Formula & Symmetry & System & Method & Remark & Result \\
\hline
lithium orthotantalate (Li$_{3}$TaO$_{4}$) & I-42m & in the Li$_{3}$VO$_{4}$ lattice & r2SCAN & - & average nearest-neighbor distance 1.872 angstrom; mean bond length between the Ta site and its 4 nearest neighbours 1.847 angstrom \\
BaMgAg & P4/nmm & - & HISS & - & density of states within about 0.2 eV of the Fermi energy 0.742 states/eV per atom; Voigt–Reuss–Hill shear modulus 9.07 GPa; modulus of elasticity (Hill average) 23.82 GPa; c$_{11}$ 37.08 GPa; c$_{12}$ 14.81 GPa; c$_{13}$ 16.90 GPa \\
AlPOSe$_{3}$ & P1 & - & r2SCAN+D3(BJ) & - & ΔE$_{f}$ -0.96 eV/atom \\
Al$_{2}$Ag$_{2}$La & I4/mmm & -0.75% (110) biaxial strain & PBEsol & - & density of states within about 0.2 eV of the Fermi energy 0.621 states/eV per atom; ΔE vs. the undeformed cell 0.748 meV atom⁻¹; ⟨σ$_{∥}$⟩ (tension positive) -0.842 GPa \\
Pb$_{2}$Cd$_{2}$SeTe$_{3}$ & R3m & - & PBEsol0+SOC & - & computed smallest valence-to-conduction band gap at the same k-point 1.828 eV \\
AgInSn2 & P4/mmm & - & LDA & - & atomic volume 23.1 Å3/atom \\
ZnHgS$_{2}$ & Pmn2$_{1}$ & - & LDA & - & atomic volume 21.5 Å3/atom \\
Ga$_{8}$P$_{7}$As & F-43m & - & AM05 & doubtful: it includes the strain energy of another functional's geometry & ΔE$_{f}$ -0.40 eV/atom \\